DFT results

We ran r2SCAN with half a core hole on an O atom (of a hydroxyl; neighbours Zn at 1.91 Å (which has 4 O), In at 2.18 Å (6 O); H at 0.973 Å; 0.97 Å from the defect) at interstitial H (charge +1; as a hydroxyl; nearest metals Zn at 2.4 Å, Ga at 2.6 Å, In at 2.7 Å, Ga at 2.9 Å and Ga at 3.3 Å) in a-In–Ga–Zn–O with cation ratio In:Ga:Zn = 1:4:1 (1 eV line broadening, absolute energy scale set by the measured peak of ZnO) (remark: such values missed their lab check; a learned potential made the glass) and found that its onset of the O K-edge absorption (where the cross-section reaches 0.25 Mb) is 533.94 eV, its centroid of the O K-edge absorption (over 528 to 548 eV) is 539.96 eV, its peak energy of the O K-edge absorption (1st of 3 peaks) is 535.6 eV, its peak energy of the O K-edge absorption (2nd of 3 peaks) is 539.0 eV and its peak energy of the O K-edge absorption (3rd of 3 peaks) is 545.6 eV.

We ran r2SCAN with half a core hole on an O atom (of a hydroxyl; neighbours Zn at 1.95 Å (which has 4 O), Zn at 2.00 Å (4 O); H at 0.983 Å; 0.98 Å from the defect) at interstitial H (charge +1; as a hydroxyl; nearest metals Zn at 2.4 Å, Zn at 2.6 Å, Zn at 3.1 Å, Ga at 3.1 Å and Zn at 3.1 Å) in non-crystalline Ga-Zn oxide of metal composition Ga:Zn = 1:5 (1 eV line broadening, absolute energy scale set by the measured peak of ZnO) (remark: such values missed their lab check; a learned potential made the glass) and found that its onset of the O K-edge absorption (where the cross-section reaches 0.25 Mb) is 533.32 eV, its centroid of the O K-edge absorption (over 528 to 548 eV) is 539.89 eV, its peak energy of the O K-edge absorption (1st of 2 peaks) is 536.9 eV and its peak energy of the O K-edge absorption (2nd of 2 peaks) is 539.4 eV.

We ran LAK with a full core hole on r2SCAN geometries on an O atom (neighbours Ga at 1.84 Å (which has 4 O), Zn at 1.96 Å (4 O), In at 2.16 Å (5 O)) in a-In–Ga–Zn–O with cation ratio In:Ga:Zn = 1:3:6 (undefected host, quenched structure no. 7, broadening width 1 eV, energies corrected to reproduce the experimental peak in ZnO) (remark: such values missed their lab check; a learned potential made the glass) and found that its onset of the O K-edge absorption (where the cross-section reaches 0.25 Mb) is 531.91 eV, its centroid of the O K-edge absorption (over 528 to 548 eV) is 538.20 eV, its peak energy of the O K-edge absorption (1st of 2 peaks) is 533.8 eV and its peak energy of the O K-edge absorption (2nd of 2 peaks) is 536.3 eV.

When an O atom (neighbours Zn at 1.98 Å (which has 4 O), In at 2.13 Å (4 O), In at 2.14 Å (6 O), In at 2.23 Å (6 O)) in non-crystalline In-Zn oxide of metal composition In:Zn = 5:1 (undefected host, quenched structure no. 4, broadening width 1 eV, energies corrected to reproduce the experimental peak in ZnO) is calculated with r2SCAN with half a core hole (remark: such values missed their lab check; a learned potential made the glass), the onset of the O K-edge absorption (where the cross-section reaches 0.25 Mb) is 531.97 eV, the centroid of the O K-edge absorption (over 528 to 548 eV) is 538.20 eV and the peak energy of the O K-edge absorption (the only peak) is 536.0 eV.

We ran r2SCAN with a full core hole on an O atom (neighbours Zn at 2.01 Å (which has 3 O), In at 2.12 Å (5 O), In at 2.15 Å (6 O), In at 2.30 Å (6 O); 2.71 Å from the defect) at an O vacancy (charge 0; the missing O was bonded to 2 In, 1 Ga and 1 Zn; nearest metals Zn at 1.6 Å, Ga at 1.7 Å, In at 2.4 Å, In at 2.6 Å and In at 3.5 Å) in a-In–Ga–Zn–O with cation ratio In:Ga:Zn = 2:3:1 (1 eV line broadening, absolute energy scale set by the measured peak of ZnO) (remark: such values missed their lab check; a learned potential made the glass) and found that its onset of the O K-edge absorption (where the cross-section reaches 0.25 Mb) is 531.62 eV, its centroid of the O K-edge absorption (over 528 to 548 eV) is 538.26 eV, its peak energy of the O K-edge absorption (1st of 2 peaks) is 533.5 eV and its peak energy of the O K-edge absorption (2nd of 2 peaks) is 539.0 eV.

We ran LAK with a full core hole on r2SCAN geometries on an O atom (neighbours In at 2.12 Å (which has 5 O), In at 2.16 Å (6 O), In at 2.18 Å (5 O), In at 2.24 Å (5 O)) in non-crystalline In-Zn oxide of metal composition In:Zn = 2:1 (undefected host, quenched structure no. 2, broadening width 1 eV, energies corrected to reproduce the experimental peak in ZnO) (remark: such values missed their lab check; a learned potential made the glass) and found that its onset of the O K-edge absorption (where the cross-section reaches 0.25 Mb) is 531.74 eV, its centroid of the O K-edge absorption (over 528 to 548 eV) is 538.35 eV, its peak energy of the O K-edge absorption (1st of 3 peaks) is 533.4 eV, its peak energy of the O K-edge absorption (2nd of 3 peaks) is 539.2 eV and its peak energy of the O K-edge absorption (3rd of 3 peaks) is 541.8 eV.

We ran LAK with a full core hole on r2SCAN geometries on an O atom (neighbours Ga at 1.91 Å (which has 4 O), Ga at 1.92 Å (4 O), Ga at 1.95 Å (5 O); 1.63 Å from the defect) at an O vacancy (charge +2; the missing O was bonded to 2 Ga and 1 Zn; nearest metals Ga at 1.8 Å, Zn at 2.4 Å, Ga at 2.5 Å, Ga at 3.2 Å and Ga at 3.5 Å) in non-crystalline Ga-Zn oxide of metal composition Ga:Zn = 5:1 (1 eV line broadening, absolute energy scale set by the measured peak of ZnO) (remark: such values missed their lab check; a learned potential made the glass) and found that its onset of the O K-edge absorption (where the cross-section reaches 0.25 Mb) is 532.41 eV, its centroid of the O K-edge absorption (over 528 to 548 eV) is 538.69 eV, its peak energy of the O K-edge absorption (1st of 3 peaks) is 533.9 eV, its peak energy of the O K-edge absorption (2nd of 3 peaks) is 537.0 eV and its peak energy of the O K-edge absorption (3rd of 3 peaks) is 540.4 eV.

We ran r2SCAN with half a core hole on an O atom (neighbours Zn at 1.96 Å (which has 4 O), Zn at 2.03 Å (4 O), Zn at 2.05 Å (4 O), Zn at 2.24 Å (5 O)) in non-crystalline In-Zn oxide of metal composition In:Zn = 1:2 (undefected host, quenched structure no. 2, broadening width 1 eV, energies corrected to reproduce the experimental peak in ZnO) (remark: such values missed their lab check; a learned potential made the glass) and found that its onset of the O K-edge absorption (where the cross-section reaches 0.25 Mb) is 531.34 eV, its centroid of the O K-edge absorption (over 528 to 548 eV) is 538.32 eV, its peak energy of the O K-edge absorption (1st of 2 peaks) is 533.5 eV and its peak energy of the O K-edge absorption (2nd of 2 peaks) is 538.4 eV.

We ran r2SCAN with a full core hole on an O atom (of a hydroxyl; neighbours Ga at 1.91 Å (which has 5 O), Zn at 2.07 Å (5 O); H at 0.971 Å; 0.97 Å from the defect) at interstitial H (charge +1; as a hydroxyl; nearest metals Ga at 2.3 Å, Ga at 2.4 Å, Zn at 2.5 Å, Zn at 2.9 Å and Ga at 3.1 Å) in a-In–Ga–Zn–O with cation ratio In:Ga:Zn = 1:3:2 (1 eV line broadening, absolute energy scale set by the measured peak of ZnO) (remark: such values missed their lab check; a learned potential made the glass; includes a lasting rearrangement of the glass) and found that its onset of the O K-edge absorption (where the cross-section reaches 0.25 Mb) is 533.72 eV, its centroid of the O K-edge absorption (over 528 to 548 eV) is 539.39 eV, its peak energy of the O K-edge absorption (1st of 3 peaks) is 536.1 eV, its peak energy of the O K-edge absorption (2nd of 3 peaks) is 540.1 eV and its peak energy of the O K-edge absorption (3rd of 3 peaks) is 542.0 eV.

When an O atom (neighbours Zn at 1.95 Å (which has 3 O), Zn at 1.99 Å (4 O), Ga at 2.06 Å (5 O), Zn at 2.11 Å (5 O); 2.63 Å from the defect) at an O vacancy (charge +2; the missing O was bonded to 4 Zn; nearest metals Zn at 2.2 Å, Zn at 2.6 Å, Zn at 2.8 Å, Ga at 3.1 Å and Zn at 3.3 Å) in amorphous Ga-Zn oxide (Ga:Zn = 1:2) (1 eV broadening, energy scale calibrated to ZnO's measured peak) is calculated with LAK with a full core hole on r2SCAN geometries (remark: such values missed their lab check; a learned potential made the glass; includes a lasting rearrangement of the glass), the onset of the O K-edge absorption (where the cross-section reaches 0.25 Mb) is 531.87 eV, the centroid of the O K-edge absorption (over 528 to 548 eV) is 538.39 eV, the peak energy of the O K-edge absorption (1st of 3 peaks) is 534.0 eV, the peak energy of the O K-edge absorption (2nd of 3 peaks) is 538.5 eV and the peak energy of the O K-edge absorption (3rd of 3 peaks) is 544.6 eV.

When an O atom (neighbours Ga at 1.85 Å (which has 4 O), Ga at 1.97 Å (5 O), In at 2.25 Å (6 O), In at 2.63 Å (6 O)) in a-In–Ga–Zn–O with cation ratio In:Ga:Zn = 3:2:1 (undefected host, quenched structure no. 3, broadening width 1 eV, energies corrected to reproduce the experimental peak in ZnO) is calculated with r2SCAN with a full core hole (remark: such values missed their lab check; a learned potential made the glass), the onset of the O K-edge absorption (where the cross-section reaches 0.25 Mb) is 532.43 eV, the centroid of the O K-edge absorption (over 528 to 548 eV) is 538.31 eV and the peak energy of the O K-edge absorption (the only peak) is 534.4 eV.

When an O atom (neighbours Zn at 1.94 Å (which has 4 O), Zn at 1.96 Å (4 O), Zn at 1.96 Å (4 O), Zn at 2.03 Å (5 O)) in non-crystalline In-Zn oxide of metal composition In:Zn = 1:5 (undefected host, quenched structure no. 5, broadening width 1 eV, energies corrected to reproduce the experimental peak in ZnO) is calculated with LAK with a full core hole on r2SCAN geometries (remark: such values missed their lab check; a learned potential made the glass), the onset of the O K-edge absorption (where the cross-section reaches 0.25 Mb) is 532.14 eV, the centroid of the O K-edge absorption (over 528 to 548 eV) is 538.66 eV, the peak energy of the O K-edge absorption (1st of 3 peaks) is 534.5 eV, the peak energy of the O K-edge absorption (2nd of 3 peaks) is 537.3 eV and the peak energy of the O K-edge absorption (3rd of 3 peaks) is 543.1 eV.

We ran LAK with a full core hole on r2SCAN geometries on an O atom (neighbours Zn at 2.05 Å (which has 4 O), In at 2.08 Å (4 O), In at 2.10 Å (6 O), In at 2.17 Å (5 O); 2.25 Å from the defect) at an O vacancy (charge +2; the missing O was bonded to 1 In and 3 Zn; nearest metals Zn at 1.9 Å, Zn at 2.4 Å, Zn at 2.4 Å, In at 2.6 Å and Zn at 3.1 Å) in a-In–Ga–Zn–O with cation ratio In:Ga:Zn = 2:1:2 (1 eV line broadening, absolute energy scale set by the measured peak of ZnO) (remark: such values missed their lab check; a learned potential made the glass) and found that its onset of the O K-edge absorption (where the cross-section reaches 0.25 Mb) is 531.66 eV, its centroid of the O K-edge absorption (over 528 to 548 eV) is 538.56 eV, its peak energy of the O K-edge absorption (1st of 3 peaks) is 533.9 eV, its peak energy of the O K-edge absorption (2nd of 3 peaks) is 538.2 eV and its peak energy of the O K-edge absorption (3rd of 3 peaks) is 543.3 eV.

We ran r2SCAN with half a core hole on a hydroxyl's O at interstitial H (charge +1) in low-density amorphous InGaZnO4 (4.75 g/cm³) (remark: such values missed their lab check; a learned potential made the glass; some sites aren't minima in HSE06; some sites include a lasting rearrangement of the glass) and found that its onset of the O K-edge absorption (where the cross-section reaches 0.25 Mb, with 1 eV broadening, calibrated to ZnO's measured peak, mean over 33 sites) is 533.64 eV, its onset of the O K-edge absorption (where the cross-section reaches 0.25 Mb, with 1 eV broadening, calibrated to ZnO's measured peak, lowest of 33 sites) is 532.46 eV, its onset of the O K-edge absorption (where the cross-section reaches 0.25 Mb, with 1 eV broadening, calibrated to ZnO's measured peak, highest of 33 sites) is 535.02 eV, its scatter (1σ) of the onset of the O K-edge absorption (over 33 sites) is 0.54 eV, its onset of the O K-edge absorption (where the cross-section reaches 0.25 Mb, with 1 eV broadening, calibrated to ZnO's measured peak, mean over the 4 sites where it's bonded to 1 Ga and 1 Zn) is 534.00 eV and its onset of the O K-edge absorption (where the cross-section reaches 0.25 Mb, with 1 eV broadening, calibrated to ZnO's measured peak, mean over the 4 sites where it's bonded to 2 In) is 533.03 eV.

We ran r2SCAN with a full core hole on an O atom (neighbours Zn at 1.83 Å (which has 3 O), Zn at 1.87 Å (4 O), Zn at 1.89 Å (4 O)) in non-crystalline Ga-Zn oxide of metal composition Ga:Zn = 2:1 (undefected host, quenched structure no. 6, broadening width 1 eV, energies corrected to reproduce the experimental peak in ZnO) (remark: such values missed their lab check; a learned potential made the glass) and found that its onset of the O K-edge absorption (where the cross-section reaches 0.25 Mb) is 531.92 eV, its centroid of the O K-edge absorption (over 528 to 548 eV) is 538.96 eV, its peak energy of the O K-edge absorption (1st of 3 peaks) is 535.4 eV, its peak energy of the O K-edge absorption (2nd of 3 peaks) is 538.5 eV and its peak energy of the O K-edge absorption (3rd of 3 peaks) is 545.8 eV.

When an O atom (of a hydroxyl; neighbours Zn at 1.99 Å (which has 4 O), In at 2.16 Å (6 O), Ga at 2.30 Å (5 O); H at 0.973 Å; 0.97 Å from the defect) at interstitial H (charge +1; as a hydroxyl; nearest metals Zn at 2.5 Å, In at 2.7 Å, Ga at 2.8 Å, Ga at 3.0 Å and In at 3.1 Å) in a-In–Ga–Zn–O with cation ratio In:Ga:Zn = 3:1:2 (1 eV line broadening, absolute energy scale set by the measured peak of ZnO) is calculated with LAK with a full core hole on r2SCAN geometries (remark: such values missed their lab check; a learned potential made the glass; the structure isn't a minimum in HSE06), the onset of the O K-edge absorption (where the cross-section reaches 0.25 Mb) is 533.88 eV, the centroid of the O K-edge absorption (over 528 to 548 eV) is 539.15 eV and the peak energy of the O K-edge absorption (the only peak) is 536.5 eV.

When an O atom (of a hydroxyl; neighbours In at 2.29 Å (which has 6 O), In at 2.40 Å (6 O), In at 2.44 Å (6 O); H at 0.981 Å; 0.98 Å from the defect) at interstitial H (charge +1; as a hydroxyl; nearest metals In at 2.5 Å, In at 2.7 Å, In at 2.9 Å, In at 3.2 Å and In at 3.3 Å) in non-crystalline In-Ga oxide of metal composition In:Ga = 3:1 (1 eV line broadening, absolute energy scale set by the measured peak of ZnO) is calculated with r2SCAN with a full core hole (remark: such values missed their lab check; a learned potential made the glass), the onset of the O K-edge absorption (where the cross-section reaches 0.25 Mb) is 532.91 eV, the centroid of the O K-edge absorption (over 528 to 548 eV) is 538.81 eV, the peak energy of the O K-edge absorption (1st of 2 peaks) is 535.9 eV and the peak energy of the O K-edge absorption (2nd of 2 peaks) is 539.3 eV.

We ran r2SCAN with half a core hole on an O atom (neighbours Zn at 1.93 Å (which has 5 O), In at 2.06 Å (6 O), In at 2.07 Å (5 O)) in amorphous In-Ga-Zn oxide (In:Ga:Zn = 4:2:3) (defect-free, quenched sample 5, 1 eV broadening, energy scale calibrated to ZnO's measured peak) (remark: such values missed their lab check; a learned potential made the glass) and found that its onset of the O K-edge absorption (where the cross-section reaches 0.25 Mb) is 531.48 eV, its centroid of the O K-edge absorption (over 528 to 548 eV) is 538.66 eV, its peak energy of the O K-edge absorption (1st of 3 peaks) is 533.0 eV, its peak energy of the O K-edge absorption (2nd of 3 peaks) is 535.9 eV and its peak energy of the O K-edge absorption (3rd of 3 peaks) is 538.1 eV.

We ran r2SCAN with a full core hole on an O atom (neighbours Zn at 1.97 Å (which has 4 O), Zn at 2.02 Å (4 O), Zn at 2.04 Å (4 O), In at 2.22 Å (6 O)) in non-crystalline In-Zn oxide of metal composition In:Zn = 1:3 (undefected host, quenched structure no. 5, broadening width 1 eV, energies corrected to reproduce the experimental peak in ZnO) (remark: such values missed their lab check; a learned potential made the glass) and found that its onset of the O K-edge absorption (where the cross-section reaches 0.25 Mb) is 532.02 eV, its centroid of the O K-edge absorption (over 528 to 548 eV) is 538.20 eV, its peak energy of the O K-edge absorption (1st of 2 peaks) is 535.2 eV and its peak energy of the O K-edge absorption (2nd of 2 peaks) is 545.2 eV.

We ran r2SCAN with half a core hole on the O atom (of those within 4 Å) whose 1s level changes most at an O vacancy (charge 0) in non-crystalline In-Ga oxide of metal composition In:Ga = 2:1 (remark: such values missed their lab check; a learned potential made the glass; some sites may ionize in a larger cell; some sites aren't minima in HSE06; some sites include a lasting rearrangement of the glass) and found that its onset of the O K-edge absorption (where the cross-section reaches 0.25 Mb, with 1 eV broadening, calibrated to ZnO's measured peak, mean over 29 sites) is 531.45 eV, its onset of the O K-edge absorption (where the cross-section reaches 0.25 Mb, with 1 eV broadening, calibrated to ZnO's measured peak, lowest of 29 sites) is 530.72 eV, its onset of the O K-edge absorption (where the cross-section reaches 0.25 Mb, with 1 eV broadening, calibrated to ZnO's measured peak, highest of 29 sites) is 532.81 eV, its scatter (1σ) of the onset of the O K-edge absorption (over 29 sites) is 0.52 eV, its onset of the O K-edge absorption (where the cross-section reaches 0.25 Mb, with 1 eV broadening, calibrated to ZnO's measured peak, mean over the 4 sites where it's bonded to 2 In and 1 Ga) is 531.06 eV and its onset of the O K-edge absorption (where the cross-section reaches 0.25 Mb, with 1 eV broadening, calibrated to ZnO's measured peak, mean over the 6 sites where it's bonded to 2 In and 2 Ga) is 531.76 eV.

We ran LAK with a full core hole on r2SCAN geometries on an O atom (neighbours Ga at 1.83 Å (which has 4 O), Zn at 1.97 Å (5 O), In at 2.05 Å (5 O); 3.6 Å from the defect) at an O vacancy (charge 0; the missing O was bonded to 2 Ga and 2 Zn; nearest metals Ga at 1.3 Å, Zn at 1.8 Å, Zn at 2.0 Å, Ga at 2.4 Å and Ga at 3.2 Å) in a-In–Ga–Zn–O with cation ratio In:Ga:Zn = 1:2:1 (1 eV line broadening, absolute energy scale set by the measured peak of ZnO) (remark: such values missed their lab check; a learned potential made the glass; includes a lasting rearrangement of the glass) and found that its onset of the O K-edge absorption (where the cross-section reaches 0.25 Mb) is 532.23 eV, its centroid of the O K-edge absorption (over 528 to 548 eV) is 538.41 eV, its peak energy of the O K-edge absorption (1st of 4 peaks) is 533.7 eV, its peak energy of the O K-edge absorption (2nd of 4 peaks) is 536.7 eV, its peak energy of the O K-edge absorption (3rd of 4 peaks) is 540.3 eV and its peak energy of the O K-edge absorption (4th of 4 peaks) is 546.2 eV.

When an O atom (neighbours Zn at 1.92 Å (which has 4 O), Zn at 1.95 Å (4 O), In at 2.23 Å (6 O), Zn at 2.37 Å (5 O)) in a-In–Ga–Zn–O with cation ratio In:Ga:Zn = 2:1:3 (undefected host, quenched structure no. 7, broadening width 1 eV, energies corrected to reproduce the experimental peak in ZnO) is calculated with r2SCAN with a full core hole (remark: such values missed their lab check; a learned potential made the glass), the onset of the O K-edge absorption (where the cross-section reaches 0.25 Mb) is 531.61 eV, the centroid of the O K-edge absorption (over 528 to 548 eV) is 538.02 eV, the peak energy of the O K-edge absorption (1st of 2 peaks) is 533.8 eV and the peak energy of the O K-edge absorption (2nd of 2 peaks) is 537.4 eV.

When an O atom (neighbours Ga at 1.92 Å (which has 4 O), In at 2.11 Å (5 O), In at 2.17 Å (5 O), In at 2.27 Å (6 O)) in a-In–Ga–Zn–O with cation ratio In:Ga:Zn = 2:1:1 (undefected host, quenched structure no. 5, broadening width 1 eV, energies corrected to reproduce the experimental peak in ZnO) is calculated with r2SCAN with half a core hole (remark: such values missed their lab check; a learned potential made the glass), the onset of the O K-edge absorption (where the cross-section reaches 0.25 Mb) is 531.90 eV, the centroid of the O K-edge absorption (over 528 to 548 eV) is 538.62 eV, the peak energy of the O K-edge absorption (1st of 3 peaks) is 533.8 eV, the peak energy of the O K-edge absorption (2nd of 3 peaks) is 538.2 eV and the peak energy of the O K-edge absorption (3rd of 3 peaks) is 545.1 eV.

We ran r2SCAN with a full core hole on an O atom (neighbours Ga at 1.91 Å (which has 5 O), In at 2.12 Å (6 O), In at 2.13 Å (5 O); 2.78 Å from the defect) at an O vacancy (charge 0; the missing O was bonded to 1 In and 2 Ga; nearest metals In at 1.5 Å, Ga at 1.8 Å, Ga at 2.5 Å, Ga at 3.4 Å and Ga at 3.7 Å) in non-crystalline In-Ga oxide of metal composition In:Ga = 1:5 (1 eV line broadening, absolute energy scale set by the measured peak of ZnO) (remark: such values missed their lab check; a learned potential made the glass) and found that its onset of the O K-edge absorption (where the cross-section reaches 0.25 Mb) is 531.60 eV, its centroid of the O K-edge absorption (over 528 to 548 eV) is 538.60 eV, its peak energy of the O K-edge absorption (1st of 4 peaks) is 533.0 eV, its peak energy of the O K-edge absorption (2nd of 4 peaks) is 535.3 eV, its peak energy of the O K-edge absorption (3rd of 4 peaks) is 539.1 eV and its peak energy of the O K-edge absorption (4th of 4 peaks) is 543.1 eV.